DFT results

WC gives CrGaB2O6 (space group R-3) (ε_[0001] = +2.25%, uniaxial) (remark: doubtful) an electron effective mass of 3.96 m₀. DFT-PBEsol predicts that HgTl2PbBr4 (space group C2/m) ((100) in-plane biaxial strain of -0.5%) has an electron effective mass of 0.29 m₀.